Simulation summary

Within PBEsol, the (010) surface of SiGe2N4 (P21/m) (7.6 Å film) is found to have a surface formation energy of 2.36 J m⁻².
Within LDA, a Sn-on-In substitution (Sn_In) in Hf₆PdIn₂ (P6̄2m, No. 189) (1 out of 6) is found to have a density of states within about 0.4 eV of the Fermi energy of 0.968 states/eV per atom.
TaNiPdAu (F222, No. 22) was studied in PBEsol, where its bulk modulus B equals 231 GPa.
Within PBEsol, Ca₅Ir₃S₆O₆ (P6̄2m, No. 189) is found to have a formation energy from the elements of -1.30 eV/atom.